First-principles data

[DFT (r2SCAN)] ordered Cs0.5Na0.5Sn0.25Si2.75As2P (Pm), (001)-oriented surface: specific surface energy = 0.26 J m⁻²
[r2SCAN+U] LiCrF6 (R-3): bulk modulus B = 19 GPa
[hybrid DFT (HSE06)] Y2MgGeO6 (P21/c): calculated smallest valence-to-conduction band separation at the same k-point = 6.77 eV, density ρ = 5.65 g/cm3, formation energy with respect to competing phases = 15 meV per atom
[DFT (r2SCAN)] kagome Fe3Sn2: average volume per atom = 16.4 A^3/atom
[derived from a search for surface states (r2SCAN)] Al2GeTe (I-42d) (remark: may differ on a face or cut of like energy): fraction of the bulk semilocal band gap retained at the surface = 64 %
[DFT (r2SCAN)] trititanium tetranitride (Pm-3m): ΔHf = -1.42 eV per atom
[r2SCAN+U+rVV10] CuAl2Si4O12 (P-1): modulus of rigidity (G) = 42 GPa, elastic modulus (E) = 101 GPa
[DFT (r2SCAN)] Cu4InGa11As8S8 (P-4m2): hydrogenic donor binding energy = 7.8 meV, donor Bohr radius = 74.0 Å, static dielectric constant for point-charge screening = 12.5